Crystal  Space group  System  Method  Result
tetragonal Al2 B3 Ga2 Sb7  I-4m2  -  DFT-HSE06  theoretical E_g (direct) 0.583 eV
orthorhombic C1 N1  Pnnm  -0.5% [010] uniaxial strain  TASK  theoretical E_g (direct) 5.125 eV
tetragonal Li1 S2 Y1  P4/mmm  -  DFT (LDA)  theoretical E_g (direct) 0.335 eV
monoclinic Ag2 Au1 Cl6 Rb3  C2/m  -  DFT-HSE06  theoretical E_g (direct) 4.867 eV; arithmetic mean of the Voigt and Reuss shear moduli 1.46 GPa; Young's modulus E in the Hill approximation 4.15 GPa; Poisson's ratio (Voigt–Reuss–Hill average) 0.419; v_L (polycrystal) 1.944 km s⁻¹; polycrystalline shear wave velocity 0.725 km s⁻¹
rhombohedral ordered Sc0.5Al0.5N  R3m  +3% [0001] uniaxial strain  WC  theoretical E_g (direct) 3.090 eV
monoclinic Cs2 F6 Li1 Na3  C2  -  DFT-HSE06  theoretical E_g (direct) 8.124 eV
monoclinic ordered K0.5Na0.5GeH3  Pm  -  SCAN0  theoretical E_g (direct) 3.784 eV
trigonal S3 Se3 Sn2 Ti1  P3m1  under 0.5 GPa pressure  DFT-HSE06  theoretical E_g (direct) 1.071 eV
tetragonal Ba2 I2 Mg1 Te2  I4/mmm  -  DFT (LDA)  theoretical E_g (direct) 1.341 eV
orthorhombic Hg2 Mg1 Te3  Imm2  under 2 GPa pressure  GW (G₀W₀@HSE06)  theoretical E_g (direct) 1.400 eV
monoclinic Pb1 S2 Sn1  Pm  -  DFT (LDA)  theoretical E_g (direct) 0.830 eV
trigonal ordered MgS0.25Se0.25Te0.5  P3m1  -  DFT-HSE06  theoretical E_g (direct) 2.514 eV